Mg₆PtAg₂ (101̄0) (space group P3̄m1), 4.1 Å thick film by DFT-HSE06 (remark: doubtful) => density of states within about 0.2 eV of the Fermi energy 0.324 states/eV per atom
Ti3Zn2N (space group P4132) by vdW-DF3-opt2 => calculated electronic band gap 0.00 eV